{"formula": "the gas-phase dissociation MoH(CO)2 → MoH(CO) + CO", "xc": "B2GP-PLYP-D3(BJ)//ωB97X-D3(BJ)", "remark": "not checked against measurements", "dissociation energy at 0 K [eV]": 2.07}
{"formula": "single Co atom on free-standing monolayer 1H-MoSe2 with a V_MoSe6 vacancy complex (one Mo and its six Se neighbours missing)", "case": "landing site, 74 atoms in the sheet supercell", "xc": "HSE06+rVV10 on r2SCAN+rVV10 geometries", "HOMO energy relative to the vacuum level on the atom's side [eV]": -5.57, "LUMO level, with the atom-side vacuum level as zero [eV]": -4.80}
{"formula": "one Ni atom on defect-free freestanding single-layer 1T-PtSe2", "case": "adsorbed state, relaxed", "xc": "r2SCAN+rVV10", "net Bader charge of Ni [e]": 0.39, "site-projected moment of Ni (Hirshfeld scheme) [μ_B]": 0.00, "net spin magnetization [μ_B]": 0, "minimum Ni–Se distance [Å]": 2.25, "minimum Ni–Pt distance [Å]": 2.60}
{"formula": "triclinic ordered Hf0.5Zr0.5O2", "sg": "P-1", "case": "P-on-O substitution, ordered alloy, Wyckoff 2i, site environment 1 Hf + 2 Zr + 1 O, d_avg = 2.20 Å", "xc": "r2SCAN", "Bader charge on P for defect charge state q = +5 [e]": 2.38, "Bader charge on P for defect charge state q = +3 [e]": 0.99, "Bader charge on P for defect charge state q = +1 [e]": -0.26, "Bader charge on P for defect charge state q = -1 [e]": -1.36}
{"formula": "the reaction SiF2I2* → SiFI2* + F* on Ni/Si-terminated NiSi(111)", "xc": "optB88-vdW//rev-vdW-DF2", "remark": "not checked against measurements", "reaction energy with each species adsorbed separately [eV]": -1.38}
{"formula": "Co–Tl pair (neutral atoms, isolated)", "case": "energy: CM frame, scattering: classical, potential: repulsive part, state: lowest found", "xc": "scalar-relativistic r2SCAN", "remark": "not checked against measurements", "elastic momentum-transfer cross section Q_m at 100 eV [Å²]": 4.70, "elastic momentum-transfer cross section Q_m at 300 eV [Å²]": 2.97, "elastic momentum-transfer cross section Q_m at 1000 eV [Å²]": 1.66, "elastic momentum-transfer cross section Q_m at 3000 eV [Å²]": 0.922}
{"formula": "ZrAl3-type Pd3Tl", "sg": "I4/mmm", "case": "geometry optimized at the r²SCAN level", "xc": "PBEsol + Boltzmann transport with a constant mean free path", "remark": "the same calculation in r2SCAN missed its lab check", "ordinary Hall coefficient for B ∥ a and ω_cτ ≪ 1 at 295 K (R_H < 0 for electrons) [×10⁻¹⁰ m³/C]": 23.7, "low-field ordinary Hall coefficient R_H at 295 K for B ∥ c [×10⁻¹⁰ m³/C]": -4.89, "low-field ordinary Hall constant at 295 K, averaged over field directions (positive if hole-like) [×10⁻¹⁰ m³/C]": 14.2}
{"formula": "polar orthorhombic (Pca21) Hf0.5Zr0.5O2 with Sr on 3.12% of the cation sites and compensating vacancies on 1.56% of the O sites", "case": "(001) film at 0% biaxial strain, one quasi-random Zr16Hf15SrO63 cell", "xc": "r2SCAN+rVV10", "average AIM (Bader) charge of Sr [e]": 1.59, "average AIM (Bader) charge of Hf [e]": 2.73, "average AIM (Bader) charge of Zr [e]": 2.69, "average AIM (Bader) charge of O [e]": -1.36}
{"formula": "Pd2Tl", "sg": "Pnma", "case": "r2SCAN structure, axes b < a < c", "xc": "r2SCAN + Boltzmann transport with a constant mean free path", "remark": "this method missed its lab check; the bands' parts of the mean Hall coefficient nearly cancel, so unequal scattering could change even its sign; so anisotropic that a polycrystal's value can lie far from the mean", "ordinary Hall coefficient for B ∥ a and ω_cτ ≪ 1 at 295 K (R_H < 0 for electrons) [×10⁻¹⁰ m³/C]": 1.17, "ordinary low-field Hall coefficient R_H for B ∥ b at 295 K (negative for electrons) [×10⁻¹⁰ m³/C]": -2.98, "low-field ordinary Hall coefficient R_H at 295 K for B ∥ c [×10⁻¹⁰ m³/C]": 4.56, "low-field ordinary Hall constant at 295 K, averaged over field directions (positive if hole-like) [×10⁻¹⁰ m³/C]": 0.916}
{"formula": "[Hf(C2H5O2)(OH)3(H2O)] dissolved in water", "case": "octahedral, singlet, ligand bound by 1 alcohol O and 1 alcohol OH, protonated at coordinated alcohol O; ligand, in any protonation state: ethylene glycol", "xc": "ωB97M-V/SMD//B3LYP-D4 with 12 explicit outer waters", "Σq_IAO(outer H2O) [e]": -0.06}
{"formula": "the reaction cyclo[CH2CH2CH2CH2CH]* → cyclo[CH2CH2CH2CHCH]* + H* on Co/Si-terminated CoSi2(110)", "xc": "harmonic transition-state theory on rev-vdW-DF2", "remark": "this method missed its lab check on barriers", "log10(k_1/s⁻¹), forward step, T = 200 °C": 7.3, "log10(k_1/s⁻¹), forward step, T = 300 °C": 8.3, "log10(k_1/s⁻¹), forward step, T = 400 °C": 9.0, "log10 of the reverse rate constant in s⁻¹ at 300 °C, per site at unit coverages": 6.9}
{"formula": "orthorhombic YWC2", "sg": "Pnma", "case": "b is the shortest and c the longest lattice vector", "xc": "r2SCAN", "length of lattice vector a [Å]": 5.720, "b-axis lattice constant [Å]": 3.379, "c-axis lattice parameter [Å]": 10.779}
{"formula": "a free-standing (11-20) film of 4 cation layers cut from α (corundum, R-3c) Al2O3", "case": "indexed on a 4.8 × 4.8 × 13.0 Å cell, bare", "xc": "LDA on r2SCAN+rVV10 geometries", "remark": "not checked against measurements", "surface energy (mean of both faces) [J m⁻²]": 2.40, "energy relative to the bulk α (corundum, R-3c) phase [meV per cation]": 665.6, "magnitude of the vacuum-level step across the film [eV]": 0.00}
{"formula": "wurtzite AlN alloyed with Zn and Ta at 25% and 12.5% of the cation sites, respectively", "case": "fully relaxed Al30Zn12Ta6N48 supercell, one special quasi-random structure", "xc": "r2SCAN+rVV10", "(Z*_11 + Z*_22)/2 of Al, mean, with axis 3 along c [e]": 2.67, "average Born effective charge of Al, ∥ c [e]": 2.78, "(Z*_11 + Z*_22)/2 of Ta, mean, with axis 3 along c [e]": 3.85, "average Born effective charge of Ta, ∥ c [e]": 4.66, "(Z*_11 + Z*_22)/2 of Zn, mean, with axis 3 along c [e]": 1.84, "average Born effective charge of Zn, ∥ c [e]": 2.01}
{"formula": "PSG with a 1:8 P:Si atomic ratio (modeled as Si32P4O74)", "case": "reaction Si-O + HCl → Si-Cl + H-O of one molecule with one Si-O bond, attack on Si bonded to 4 O, cleaving one typical 1.61 Å bond to O that bridges 2 Si at 158°", "xc": "transition-state theory on r2SCAN+rVV10", "remark": "not checked against measurements; the glass is a bond-switching model; may be several orders of magnitude too high; no tunnelling or back reaction", "log10(k/s⁻¹) at 25 °C, with the molecule already next to the bond": -25.3, "log10(r/s⁻¹) for the per-bond rate r at 25 °C and an equilibrium gas pressure of 1 bar": -27.4}
{"formula": "amorphous indium gallium zinc oxide with an atomic ratio of In:Ga:Zn = 3:1:2", "case": "O atom (bonded to 2 In and 2 Zn; 2.75 Å from the defect) at an O vacancy holding two H (charge +2; as one H on metal and a hydroxyl; the missing O was bonded to 4 In; nearest metals In at 2.0 Å, In at 2.2 Å, In at 2.3 Å, In at 2.5 Å and Ga at 3.5 Å)", "xc": "HSE06 on r2SCAN geometries", "remark": "such values missed their lab check; a learned potential made the glass; includes a lasting rearrangement of the glass", "C_Q (e²qQ/h) of ¹⁷O [MHz]": -1.98}
{"formula": "monoclinic ZrO2", "sg": "P21/c", "case": "N on O's site, charge +2, spin 1/2, on the O site with 3 Zr at a mean 2.09 Å, about C1 symmetry, nucleus: O with 4 Zr at 2.14 to 2.29 Å, 2.62 Å from the atom with the most spin", "xc": "HSE06", "¹⁷O HFC principal value A_ii (lowest in magnitude) [MHz]": -1.06, "¹⁷O HFC principal value A_ii (second largest in magnitude) [MHz]": -1.22, "largest-magnitude principal value of the ¹⁷O hyperfine tensor [MHz]": -7.36, "core correction A_1c to the ¹⁷O Fermi-contact hyperfine coupling [MHz]": 1.41}
{"formula": "amorphous InGaZnO4", "case": "Zn atom (with a share of the trapped electrons; neighbours O at 2.01, 2.01 and 2.22 Å; nearest metal Ga at 2.48 Å; 3.75 Å from the defect) at interstitial H (charge -1; as a hydroxyl; nearest metals Ga at 2.4 Å, Ga at 2.5 Å, Zn at 2.8 Å, Ga at 2.9 Å and Ga at 3.1 Å)", "xc": "HSE06 ΔSCF on r2SCAN geometries", "remark": "not checked against measurements; a learned potential made the glass; metals trap two of the electrons, and in HSE06 such forms are almost never as stable as charge +1; without the cell's charged background, about 0.2 eV higher per unit of positive charge", "Zn 2p core-level shift (CLS) from the mean Zn binding energy in the pristine film [eV]": 0.02}
{"formula": "decomposition of adsorbed Ta(NH3)I3 to adsorbed Ta(NH3)I2 and adsorbed I on the nitrogen-terminated (10-11) face of ε-TaN", "xc": "harmonic transition-state theory on RPBE//rev-vdW-DF2", "remark": "the saddle has no imaginary mode on a rigid slab", "log10(k_1/s⁻¹), forward step, T = 200 °C": 12.1, "log10(k_1/s⁻¹), forward step, T = 300 °C": 12.2, "log10(k_1/s⁻¹), forward step, T = 400 °C": 12.2, "log10 of the reverse rate constant in s⁻¹ at 300 °C, per site at unit coverages": 4.1}
{"formula": "Ag at the coincidence interface of Cu(111) with β-Si3N4(0001)", "case": "one solute atom per 0.50 nm², matched at 9:1 surface cells, rotated by 0°, Si3N4 strained by -0.3% and -0.3%", "xc": "r2SCAN", "remark": "this method missed its lab check; an idealized interface, with no sites tried inside the Si3N4; may not be fully relaxed; the conductor would break within itself first; the fracture surfaces are metastable", "Rice-Wang change in cleavage work per impurity atom (negative when embrittling), impurity left on the Cu side of the cleaved interface [eV]": -0.48, "areal change in interface separation energy caused by the solute, solute left on the Cu surface [J m⁻²]": -0.15}
{"formula": "Pca2₁ HfO2 with 3.12% Ba on cation sites, compensated by vacancies on 1.56% of O sites", "case": "(111) film, equibiaxial strain -2%, one SQS realization, cell contents Hf31BaO63", "xc": "PBEsol", "remark": "not checked against measurements", "⟨ε^S⟩, static relative permittivity": 21.6, "ε_zz^S (static, z along the film normal)": 23.2, "direction-averaged optical permittivity": 5.14, "static dielectric tensor component ε_11 at fixed strain, with 1 along the long axis a": 19.4, "clamped static relative permittivity along b": 22.5, "static relative permittivity ε_r along the polar c-axis at constant strain": 22.8}
{"formula": "Zn–Se pair (neutral atoms, isolated)", "case": "lowest potential curve found, separated-atom asymptote set to zero", "xc": "scalar-relativistic Hartree-Fock", "remark": "not checked against measurements", "two-body interaction energy at 0.25 Å separation [eV]": 10375.7, "two-body interaction energy at 0.3 Å separation [eV]": 6840.7, "two-body interaction energy at 0.35 Å separation [eV]": 4506.6, "two-body interaction energy at 0.4 Å separation [eV]": 3096.3, "two-body interaction energy at 0.45 Å separation [eV]": 2221.1, "two-body interaction energy at 0.5 Å separation [eV]": 1627.2}
{"formula": "amorphous In-Ga-Zn oxide (In:Ga:Zn = 4:1:1)", "case": "In atom (bonded to 5 O; 3.63 Å from the defect) at an O vacancy holding one H (charge -1; as H on metal; the missing O was bonded to 3 In and 1 Ga; nearest metals In at 1.6 Å, In at 1.7 Å, In at 2.5 Å, In at 3.3 Å and In at 3.4 Å)", "xc": "r2SCAN", "remark": "not checked against measurements; a learned potential made the glass; it may ionize in a larger cell; metals trap two of the electrons, and in HSE06 such forms are almost never as stable as charge +1; without the cell's charged background, about 0.2 eV higher per unit of positive charge; with the core hole its sign may differ", "ΔE_B(In 1s, initial state) with respect to the pristine-film In average [eV]": 0.09, "initial-state In 1s core-level binding energy shift relative to the same atom in the defect-free structure [eV]": -0.02}
{"formula": "otherwise H-covered Si(110)", "case": "reaction SiHCl3(g) → SiCl3* + H* (dissociative adsorption) at two bonded surface atoms (bare Si and bare Si), 1.25 nm² cell", "xc": "transition-state theory on HSE06-D3(BJ)//r2SCAN+rVV10 with a CCSD(T) cluster correction", "remark": "r2SCAN+rVV10 missed its lab check on barriers", "log10 k_ads→TS (k in s⁻¹) at 800 °C": 8.4, "log10 k_ads→TS (k in s⁻¹) at 1000 °C": 8.9}